Simulation summary

formula; space group; functional; result
orthorhombic La₂Zn₃Al; Fmmm, orthorhombic; r²SCAN; "Al 3p orbital occupancy per atom 2.8; centre of gravity of the occupied Al 3p states with respect to the Fermi energy -1.57 eV"
C7H6NNaO3S2; P212121; r2SCAN+rVV10; nearest-neighbour bond length d(Na–O) 2.32 Å
tetragonal Au₄Ga₃; I4/mmm, tetragonal; r²SCAN; "average Bader volume per Au atom 20.4 Å3; average Bader volume per Ga atom 13.3 Å3"
tetragonal AgAuAl₂Te₄; I4̄, tetragonal; r2SCAN+rVV10; "stiffness coefficient c11 71.2 GPa; stiffness coefficient c12 45.8 GPa; stiffness coefficient c13 46.9 GPa; stiffness coefficient c33 67.6 GPa; stiffness coefficient c44 24.8 GPa; stiffness coefficient c66 26.4 GPa"